We ran r²SCAN on Pd2Te2Se [P21/m] and found that its reflectance at a wavelength of 450 nm is 60 %, its reflectance at a wavelength of 550 nm is 65 %, its reflectance at a wavelength of 633 nm is 65 % and its reflectance at a wavelength of 650 nm is 66 %.

When NiZnSi [Pnma, orthorhombic] is calculated with r²SCAN, the reflectance at a wavelength of 450 nm is 48 %, the reflectance at a wavelength of 550 nm is 52 %, the reflectance at a wavelength of 633 nm is 55 % and the reflectance at a wavelength of 650 nm is 55 %.

We ran r²SCAN on LiAuSn [P6_3/mmc, hexagonal] and found that its reflectance at a wavelength of 450 nm is 66 %, its reflectance at a wavelength of 550 nm is 67 %, its reflectance at a wavelength of 633 nm is 67 % and its reflectance at a wavelength of 650 nm is 67 %.

We ran r²SCAN on La3Pt2Si4 [C2/m, monoclinic] and found that its reflectance at a wavelength of 450 nm is 42 %, its reflectance at a wavelength of 550 nm is 39 %, its reflectance at a wavelength of 633 nm is 44 % and its reflectance at a wavelength of 650 nm is 45 %.

When YSc3Al8 [P3m1, trigonal] is calculated with r²SCAN, the reflectance at a wavelength of 450 nm is 55 %, the reflectance at a wavelength of 550 nm is 56 %, the reflectance at a wavelength of 633 nm is 59 % and the reflectance at a wavelength of 650 nm is 58 %.

We ran r²SCAN+rVV10 on NbSeS [P-6m2] and found that its reflectance at a wavelength of 450 nm is 39 %, its reflectance at a wavelength of 550 nm is 33 %, its reflectance at a wavelength of 633 nm is 31 % and its reflectance at a wavelength of 650 nm is 31 %.

We ran r²SCAN on Ba2MgZn4In3 [P-4m2, tetragonal] and found that its reflectance at a wavelength of 450 nm is 55 %, its reflectance at a wavelength of 550 nm is 56 %, its reflectance at a wavelength of 633 nm is 55 % and its reflectance at a wavelength of 650 nm is 55 %.

We ran r²SCAN on L12 Zr3In and found that its reflectance at a wavelength of 450 nm is 53 %, its reflectance at a wavelength of 550 nm is 56 %, its reflectance at a wavelength of 633 nm is 56 % and its reflectance at a wavelength of 650 nm is 56 %.